Calculated properties

crystal; space group; system; theory; azimuthally averaged tensile surface stress [N/m]
Li2Sr3; P42/mnm; (101) surface, ending in Sr over Li; r²SCAN; 0.0